DFT results

formula, case, method, remark, C_Q(¹¹⁵In) [MHz], electric-field-gradient (EFG) asymmetry η
a-InGaZnO4 model prepared by cooling at 270 K/ps, "In atom (bonded to 5 O at 2.13 to 2.21 Å), no defects, quench #8", r2SCAN meta-GGA, "such values missed their lab check, which had only other elements; a learned potential made the glass; the sign means little, as η is near 1", 238, 0.90